First-principles data

Calculations on a neutral Ga vacancy in VMnGa in I4mm (27-atom cell, from the pure elements) with r2SCAN yield a formation enthalpy of 2.30 eV.

Calculations on a Ti-for-Mo substitution in Fe4MoMg in F-43m (substitution level 1/4) with r2SCAN (remark: doubtful) yield a mean density of states in a window of roughly ±0.4 eV centred on EF of 0.617 states/eV per atom, an electron spin polarization in an energy window around EF of 11.10 %, a M_tot per cell of 30 Bohr magnetons and a maximum local spin moment of 2.457 Bohr magnetons.

With HSE06, we obtain for neutral Al on the Ni site in Al4Ni2MoNb in P-4m2 (32-atom host supercell, chemical potentials taken from the elemental phases) (remark: doubtful: it includes the strain energy of another functional's geometry) a formation enthalpy of -1.10 eV.

With r2SCAN, we obtain for a Te-for-I substitution (5-fold site) in MgLi2I4 in Cmmm (substitution level 1/16) a M_tot per cell of 1 Bohr magnetons and a maximum local spin moment of 0.489 Bohr magnetons.

With PBEsol+DMFT, we obtain for a neutral Pd-site vacancy in PdPt6Fe in P4/mmm (simulation box of 32 atoms) a maximum long-time d-shell magnetic moment in the paramagnetic phase of 2.962 Bohr magnetons and a largest instantaneous d-shell moment m_inst of 3.090 Bohr magnetons.

With HSE06, we obtain for AgAuPdLa(11-20) in R3m (4.6 Å thick film) a theoretical energy gap of 0.00 eV.

Calculations on bcc vanadium with r2SCAN+rVV10 yield a mean density of states in a window of roughly ±0.4 eV centred on EF of 1.595 states/eV per atom.

With HSE06, we obtain for AgCu3Si2S2Se4 in P1 a volume per atom of 20.7 A^3/atom.